Calculated properties

A Be–Cl defect pair (Be_Si–Cl_C) in 4H-silicon carbide (4H polytype, charge 0, spin 1/2, on the hexagonal site of C and the quasi-cubic site of Si, about C1 symmetry, nucleus: Si with 4 C at 1.88 to 1.89 Å and 1 Si at 2.63 Å, 2.63 Å from the atom with the most spin) was studied in r²SCAN on HSE06 geometries (remark: rough, as it's sensitive to the k-mesh; the isotropic part lacks core polarization), where its ²⁹Si isotropic hyperfine coupling constant equals -35.1 MHz and its anisotropic ²⁹Si hyperfine constant b (A∥ = a + 2b) equals -1.36 MHz.